When Ta2W3Ge2Si8 (C2) is calculated with Meep, on r²SCAN+rVV10, the wire-grid extinction ratio at 365 nm is 59.5 dB and the wire-grid transmittance at 365 nm is 58 %. We ran r2SCAN on the (010) surface of K2GeH2 (P-1) and found that its work function is 2.43 eV. When Cs4HgGa12Sb6P4 (I-42m) is calculated with phonons at Γ and the response to a field (r²SCAN), the static permittivity, as AMSET was given it is 18.8 and the polar phonon's effective energy is 19 meV. We ran r2SCAN on CaVO2 (R-3m) (temperature: 300) and found that its share of the heat-carrying phonons' scattering that is by four-phonon collisions at 300 K by the Boltzmann equation in r2SCAN is 5.1 %, its free path beyond which half of the heat is carried at 300 K by the Boltzmann equation in r2SCAN is 52.2 nm and its ratio of the lattice thermal conductivity to the linear expansion at 300 K in r2SCAN is 3.37 MW/m. We ran r²SCAN+rVV10 on BaPdO3 (P63/mmc) and found that its formation energy is -1.65 eV/atom. When LaSbSiO6 (P-31c) is calculated with r2SCAN, the density is 5.62 g/cm³, the energy above competing phases is 34 meV/atom and the cohesive energy is 5.83 eV/atom. We ran r2SCAN on the LiZnTiVN4(010) surface (Pc) and found that its surface energy is 1.61 J/m2. We ran r2SCAN on Mg3Ta3W2Au4 (P4/mmm) and found that its shear modulus is 52 GPa and its Young's modulus is 138 GPa. When La2SiAs (Cmcm) is calculated with r2SCAN, the resistivity at 300 K of a square wire 8 nm wide in r2SCAN, with any correction for spin-orbit coupling is 65.7 μΩ cm, the Drude lifetime of the electrons at 300 K is 13.0 fs, the phonon-limited resistivity at 77 K by Ziman's formula in r2SCAN, with any correction for spin-orbit coupling is 10.75 μΩ cm, the plasma energy in r2SCAN is 2.34 eV, the rise of the phonon-limited resistivity with temperature at 300 K in r2SCAN, with any correction for spin-orbit coupling is 0.363 % per K and the ratio of the highest to the lowest resistivity by direction in r2SCAN, with any correction for spin-orbit coupling is 2.59. When RbAgIn2Se4 (R-3m) (temperature: 300) is calculated with Boltzmann equation in PET-MAD, on a structure that the potential relaxed and DFT didn't, the mean lattice thermal conductivity at 300 K by the Boltzmann equation in a learned potential is 0.83 W/(m K), the lattice thermal conductivity in its best direction at 300 K by the Boltzmann equation in a learned potential is 0.97 W/(m K), the lattice thermal conductivity in its worst direction at 300 K by the Boltzmann equation in a learned potential is 0.56 W/(m K), the ratio of the best direction's lattice thermal conductivity to the worst's at 300 K by the Boltzmann equation in a learned potential is 1.72, the mean lattice thermal conductivity with one isotope of each element at 300 K by the Boltzmann equation in a learned potential is 0.83 W/(m K) and the mean width of the phonons, as a share of their frequency, at 300 K by the Boltzmann equation in a learned potential is 7.49 %. When SmN (P63mc) is calculated with r2SCAN, the density is 7.25 g/cm³ and the energy above competing phases is 81 meV/atom. Experiment gives SmN (NaCl type, Fm-3m) a density of 8.495 g/cm³. When CaCu2SnGeTe4 (P1) is calculated with r²SCAN+rVV10, the formation energy is -0.46 eV/atom. We ran PBEsol on MgNb6O16 (Cm) and found that its volume is 11.7 Å³/atom. When GePS (Pnma) (temperature: 300) is calculated with Boltzmann equation in the hybrid HSE06, the mean lattice thermal conductivity at 300 K by the Boltzmann equation in HSE06 is 13.16 W/(m K), the lattice thermal conductivity in HSE06 at 300 K in the worst direction is 4.31 W/(m K), the ratio of the lattice thermal conductivity in HSE06 at 300 K in the best direction to that in the worst is 6.8, the mean width of the phonons, as a share of their frequency, in HSE06 at 300 K is 0.6 % and the share of the lattice thermal conductivity that is tunnelling between modes at 300 K by the Boltzmann equation in HSE06 is 0.95 %. When RhSCl (P-3m1) is calculated with HSE06, the computed band gap is 1.29 eV. When CuAu3Ga2Al2Te8 (P-4) (temperature: 600, bands: hse06, doping: 19) is calculated with Boltzmann transport at a constant relaxation time (r²SCAN's bands fitted to HSE06's, with spin-orbit coupling), the Seebeck coefficient with 10¹⁹ holes per cm³ at 600 K from the bands alone is 341 μV/K, the conductivity mass with 10¹⁹ holes per cm³ at 600 K is 0.52 mₑ, the complexity factor with 10¹⁹ holes per cm³ at 600 K is 1.6, the peak power factor with holes at 600 K for 10 fs is 14.7 μW/(cm K²), the peak power factor with holes at 600 K for 10 fs along the best axis is 15.7 μW/(cm K²) and the ratio of the best axis's peak power factor with holes at 600 K to the worst axis's at that doping is 1.3. We ran r2SCAN on CsTi4Ge4Te4 (Cmmm) and found that its computed band gap is 0.00 eV. We ran r²SCAN, from the elastic constants on Li3GeSb3Te7 (R3) and found that its longitudinal sound speed of a polycrystal is 2.95 km/s, its shear sound speed of a polycrystal is 1.76 km/s and its Debye temperature from the elastic constants is 188 K. When the LiMoOCl2F3(1-20) surface (P-1) is calculated with r²SCAN+rVV10, the surface energy is 0.20 J/m2. We ran r²SCAN+rVV10 on the zircon-type TbCrO4(100) surface and found that its surface energy is 0.75 J/m2. We ran r²SCAN+rVV10 on Y3Ag3Bi4 (P3m1) (spin-restricted) and found that its formation energy is -0.52 eV/atom. When Ca2Sc4SiS5 (P2/m) is calculated with r2SCAN, the formation energy is -2.01 eV/atom. When V2WO8 (P21/c) is calculated with r²SCAN+U, the net magnetic moment is 0.00 μB/atom. When CoAu2AlO4 (P2/m) is calculated with r2SCAN, the net magnetic moment is 0.00 μB/atom. We ran r²SCAN+U+rVV10 on CoAl(BO3)2 (R-3) and found that its bulk modulus is 238 GPa. When LiNb3 (P4/mmm) is calculated with PBEsol, the bulk modulus is 58 GPa. We ran AMSET without the carriers' screening of phonons (r²SCAN's bands fitted to HSE06's, with spin-orbit coupling) on AgZn2BO4 (I-42m) and found that its mobility of holes at 600 K by AMSET is 2 cm²/(V s), its peak power factor with holes at 600 K by AMSET is 6.5 μW/(cm K²), its Seebeck coefficient with 10¹⁹ holes per cm³ at 600 K by AMSET is 532 μV/K, its peak figure of merit with holes at 600 K for an assumed lattice is 0.33, its mobility of holes at 600 K by AMSET along the second-best axis is 3 cm²/(V s) and its rate at which polar phonons scatter holes in the pure crystal at 600 K is 437.9 per ps. When Ge2Sb2Te3 (R-3m) is calculated with r²SCAN+rVV10, the net magnetic moment is 0.00 μB/atom. We ran r2SCAN on La3Cu2O6 (I4/mmm) and found that its width of the clear window above the lowest plasmon is 0.84 eV, its width of the hyperbolic range of photon energy is 1.11 eV, its chroma C* is 10, its lightness L* is 45, its redness a* is -9 and its yellowness b* is -5. We ran r²SCAN+rVV10 on NaSiB6 (Cmce) and found that its shear modulus is 137 GPa and its Young's modulus is 319 GPa. We ran isotropic Eliashberg theory in r²SCAN on TiNb2C3 (P-3m1) (spin-orbit: if heavy) and found that its superconducting temperature by isotropic Eliashberg theory in r2SCAN, with any correction for spin-orbit coupling is 9.3 K. We ran r²SCAN+U on Cs2CoReO6 (P1) and found that its formation energy is -1.78 eV/atom.